Compound; Space group; System; Functional; Lattice parameter a [Å]; c-axis lattice parameter [Å]; Density [g/cm^3]; Mean nearest-neighbour distance [Å]; Shortest Si–X distance (X in the first shell) [Å]; Distance from Si to its farthest first-shell neighbor [Å]
ordered Sn₀.₁₂₅Si₀.₈₇₅; P3m1; (0001)-plane biaxial strain: -1%; r²SCAN; 3.891; 13.04; 3.064; 2.377; 2.349; 2.584